DFT results

PdIn16Ge7S32 in C2/m, monoclinic, (001)-oriented surface; r2SCAN meta-GGA; specific surface energy: 0.13 J m⁻²
Zn5Al8 in I4/m; r2SCAN meta-GGA; net magnetic moment μ: 0.00 μ_B/atom
Li6MgTe4 in R-3m, rhombohedral, (01-15)-oriented surface; r2SCAN+rVV10; semilocal electron affinity χ = E_vac − E_C: 1.91 eV; depth of the valence band maximum below the vacuum level in semilocal DFT: 4.60 eV
PbTiSnO6 in Pca2_1, orthorhombic; r2SCAN+rVV10; bulk elastic modulus: 181 GPa
Nb6I13F in C2221, (021) surface; r2SCAN+rVV10; specific surface energy: 0.19 J m⁻²
MnFe5Al6 in Cmmm, (100) surface; r2SCAN meta-GGA; specific surface energy: 1.91 J m⁻²
Ni3Sn in Pmmn, orthorhombic, (211)-oriented surface, no spin; r2SCAN meta-GGA; electron work function: 4.71 eV
Sm3Sc(HO2)(SeO4)4(OH)3·4H2O in P1, triclinic; r2SCAN+rVV10; crystal density: 4.20 g/cm^3; formation energy with respect to competing phases: 28 meV atom⁻¹
NaCaSbO4 in Pnma, orthorhombic, (112)-oriented surface; r2SCAN meta-GGA; specific surface energy: 0.98 J m⁻²
Zr3O3N2 in P-1; r2SCAN meta-GGA; crystal density: 5.08 g/cm^3; cohesive energy per atom: 7.27 eV per atom
Li4Sc3Zr7Ir8Cu3Sn6Sb4 in Cm, monoclinic; r2SCAN meta-GGA; r2SCAN high-frequency relative permittivity: 17.99
InAl2As3 in Pmn2_1, orthorhombic; r2SCAN+rVV10; bulk elastic modulus: 71 GPa
HoIrSi in Pnma, orthorhombic; r2SCAN meta-GGA; bulk elastic modulus: 159 GPa
KSe2 in Fmmm; r2SCAN+rVV10 (remark: the magnetic order is undecided); net magnetic moment μ: 0.04 μ_B/atom
Sr13Nd3Al8Ta8O48 in I-4, tetragonal; r2SCAN meta-GGA; formation energy: -3.32 eV per atom
PdTe3 in P-3m1, trigonal; r2SCAN+rVV10; net magnetic moment μ: 0.00 μ_B/atom
SrO2 in I4/mmm, tetragonal, ion: Cu, by: interstitial, directions: 1; a learned potential (on structures that it relaxed and DFT didn't); ML-potential diffusion barrier for interstitial copper along the most favourable path: 0.05 eV
Nb2MoCN2 in Amm2; r2SCAN meta-GGA; bulk elastic modulus: 340 GPa
orthorhombic Bi2Se3 in Pnma; r2SCAN+rVV10; crystal density: 7.23 g/cm^3; formation energy with respect to competing phases: 11 meV atom⁻¹; cohesive energy per atom: 3.07 eV per atom [measured: Bi2Se3 (R-3m): density 7.7 g/cm³ (293 K), cohesive energy 2.62 eV per atom (heats of formation)]
β-AgGaO2, neutral O vacancy, O-rich; r2SCAN meta-GGA; defect formation energy: 3.05 eV
SnMo2O8 in P-31c; r2SCAN+rVV10; formation energy: -2.00 eV per atom
KTl3In4Te8 in P422, tetragonal; HSE06 hybrid DFT; computed band gap: 1.52 eV
Cu4Ge in I4/m; r2SCAN meta-GGA; crystal density: 8.94 g/cm^3; formation energy with respect to competing phases: 16 meV atom⁻¹; cohesive energy per atom: 3.87 eV per atom; electronic DOS g(E_F): 0.25 per eV per atom
Mg4Mo6O15 in Fmm2, orthorhombic; HSE06 hybrid DFT; computed minimum direct energy gap: 2.70 eV
Sc7Zr11HgB34Bi in P3m1; DFT (PBEsol); computed band gap: 0.00 eV
BeI2 in Ibam, Li on Be's site; the study of a defect (r2SCAN+rVV10, against HSE06's band edges, with one trapped carrier's self-interaction removed); formation energy of the defect with the Fermi level at mid-gap, under growth conditions that favour it: 0.45 eV
Pt8Sb in P-3m1, trigonal, (0001)-oriented surface; r2SCAN meta-GGA; electron work function: 5.09 eV
BaNi2P4 in Cccm, orthorhombic, (100)-oriented surface, no spin; r2SCAN meta-GGA; electron work function: 3.83 eV
Sr29La2O32 in Cmmm, (010) surface; r2SCAN meta-GGA; specific surface energy: 0.61 J m⁻²
TbCu2Tl in Fm-3m; DFT (PBEsol); crystal density: 11.43 g/cm^3; electronic DOS g(E_F): 0.32 per eV per atom
In8Te in P-3m1, trigonal; r2SCAN+rVV10; mean atomic volume: 27.8 A^3/atom
Mg4Zn4P12ON24 in Cm, monoclinic; r2SCAN+rVV10; net magnetic moment μ: 0.00 μ_B/atom